First-principles data

At the transition-state theory on optB88-vdW//r2SCAN+rVV10 level, the reaction O-H* + HfCp2Me2 → O-Hf(C5H5)Me2* + CpH (HfCp2Me2 = bis(cyclopentadienyl)dimethylhafnium) on methylated amorphous SiO2 with 2.8 Si-CH3/nm² and 1.4 OH/nm² (model of SiOCH) (at a gas pressure of 10 Pa, in a 1.45 nm² simulation cell) (remark: r2SCAN+rVV10 missed its lab check on sticking probabilities; one patch of a glass that a learned potential made; the slab may have a lower form; with estimated vibrations) shows a log10 of the net rate per site in s⁻¹, ignoring competing reactions (150 °C) of -5.1, a log10 of the net rate per site in s⁻¹, ignoring competing reactions (250 °C) of -4.7, a log10 of the net rate per site in s⁻¹, ignoring competing reactions (350 °C) of -4.4 and a log10 of the net rate per site in s⁻¹, ignoring competing reactions (450 °C) of -4.2.